Q: What does RPBE ΔSCF on r2SCAN+rVV10 geometries give for a surface Ir atom (bonded to 9 Ir, and to Si of the adsorbate; 0.1 Å above the adsorbate-free surface's top heavy atom) beside the adsorbed product of the step SiHMe3 → SiMe3* + H* on clean Ir(111) (coverage 0.98 per nm²) (remark: its lab check passed, but had no case like this; the product may have lower forms)?
A: The core-level Ir 4f7/2 binding energy (from the Fermi level, calibrated to one measured line) is 60.34 eV and the core-level Ir 4f7/2 binding-energy shift (relative to the substrate's own line) is -0.47 eV.

Q: What does RPBE on rescaled r2SCAN geometries give for O in an interstitial position (O_i) in titanium disilicide (TiSi2) (space group Fddd) (most stable site, O taken from H2O with release of H2) (remark: not checked against measurements)?
A: The solution energy (without zero-point energy) is 1.83 eV and the solution energy (with zero-point energy from r2SCAN) is 1.62 eV.